Simulation summary

Crystal & Symmetry & experiment & Theory & Result \\
\hline
orthorhombic HfN$_{4}$Ti$_{2}$ & Cmcm, #63 & - & r2SCAN meta-GGA & density 7.62 g/cm³; energy above competing phases 27 meV/atom; cohesive energy 6.72 eV/atom; states at Fermi level 0.06 per eV per atom \\
triclinic AlO$_{7}$TaW & P$\bar{1}$, #2 & - & r²SCAN+rVV10 & density 7.90 g/cm³; energy above competing phases 36 meV/atom; cohesive energy 6.90 eV/atom \\
triclinic Cu$_{2}$F$_{6}$Fe & P$\bar{1}$, #2 & - & r²SCAN+U & density 3.85 g/cm³ \\
triclinic Cu$_{2}$O$_{5}$Zr$_{2}$ & P$\bar{1}$, #2 & - & r2SCAN meta-GGA & density 4.86 g/cm³; energy above competing phases 167 meV/atom; cohesive energy 6.21 eV/atom \\
trigonal BiLiSe$_{2}$ & P3m1, #156 & - & r²SCAN+rVV10 & density 5.94 g/cm³; energy above competing phases 22 meV/atom; cohesive energy 3.20 eV/atom \\
monoclinic F$_{7}$LaNb & P2$_{1}$/c, #14 & - & r²SCAN+rVV10 & density 5.09 g/cm³; cohesive energy 5.67 eV/atom \\
Cr2Cu5Ga3 & Pmmm & - & r2SCAN meta-GGA & density 8.03 g/cm³; energy above competing phases 95 meV/atom; cohesive energy 3.51 eV/atom; states at Fermi level 0.33 per eV per atom \\
α-MoSi2 & I4/mmm & density = 6.24 g/cm³ (tetragonal, theoretical density) & DFT (PBEsol) & density 6.35 g/cm³; energy above competing phases -192 meV/atom; states at Fermi level 0.08 per eV per atom \\